According to r²SCAN on HSE06 geometries, Li on Ga's site next to interstitial F in wurtzite GaN (space group P63mc) (charge -2, spin 1/2, about Cs symmetry, nucleus: N with 4 Ga at 1.93 to 1.98 Å, 2.84 Å from the atom with the most spin, mean of 2 alike) has a quadrupole coupling eQVzz/h of ¹⁴N of -0.44 MHz and a net spin on the atom (in its Voronoi cell) of 0.018 electrons.

At the r²SCAN on HSE06 geometries level, Mg on B's site next to a vacancy of B in BN (space group F-43m) (charge -1, spin 1/2, about C1 symmetry, nucleus: N with 3 B at 1.51 to 1.53 Å, with the most spin) (remark: the ground state is unsure) shows a quadrupole coupling eQVzz/h of ¹⁴N of 1.56 MHz and a net spin on the atom (in its Voronoi cell) of 0.540 electrons.

At the r²SCAN on HSE06 geometries level, the Sb_N defect in wurtzite aluminum nitride (charge +1, spin 1/2, about C3v symmetry, nucleus: N with 4 Al at 1.87 to 1.90 Å, 3.07 Å from the atom with the most spin, mean of 3 alike) shows a quadrupole coupling eQVzz/h of ¹⁴N of 0.40 MHz and a net spin on the atom (in its Voronoi cell) of 0.080 electrons.

According to r²SCAN on HSE06 geometries, the Al_Si-B_Si complex in disilicon dinitride oxide (Si₂N₂O) (space group No. 36) (charge 0, spin 1, about C1 symmetry, nucleus: N with 1 B at 1.58 Å, 1 Si at 1.77 Å and 1 Al at 1.93 Å, with the most spin) has a quadrupole coupling eQVzz/h of ¹⁴N of 4.32 MHz and a net spin on the atom (in its Voronoi cell) of 0.784 electrons.

At the r²SCAN on HSE06 geometries level, N on O's site next to Nb on Zr's site in monoclinic ZrO2 (space group P21/c) (charge -1, spin 1/2, on the O site with 4 Zr at a mean 2.21 Å, about C1 symmetry, nucleus: N with 1 Nb at 2.04 Å and 3 Zr at 2.14 to 2.21 Å, part of the defect, 2.04 Å from the atom with the most spin) shows a quadrupole coupling eQVzz/h of ¹⁴N of -0.78 MHz and a net spin on the atom (in its Voronoi cell) of 0.005 electrons.

According to r²SCAN on HSE06 geometries, C on O's site next to N on O's site in HfZrO4 (space group Pc) (polar orthorhombic phase, Hf and Zr in alternate (001) planes, charge 0, spin 1/2, on the O site with 2 Hf and 2 Zr at a mean 2.19 Å and the O site with 2 Hf and 2 Zr at a mean 2.19 Å, about C1 symmetry, nucleus: N with 1 C at 1.43 Å, 2 Zr at 2.15 to 2.17 Å and 2 Hf at 2.41 to 2.56 Å, part of the defect, 1.43 Å from the atom with the most spin) (remark: the sign means little, as η is near 1) has a quadrupole coupling eQVzz/h of ¹⁴N of -2.58 MHz.

According to DD-PBE0 on HSE06 geometries, the Tc_Si defect in beta-silicon nitride (charge -2, spin 1/2, about C1 symmetry, nucleus: N with 2 Si at 1.64 Å and 1 Tc at 2.05 Å, 2.05 Å from the atom with the most spin) (remark: the sign means little, as η is near 1) has a quadrupole coupling eQVzz/h of ¹⁴N of -1.10 MHz.